| formula | space group | method | E_f [eV/atom] |
|---|---|---|---|
| LaPaS4 | R-3m | r²SCAN | -2.14 |
| tetragonal PtIrMn2 | P4/mmm | r²SCAN | -0.57 |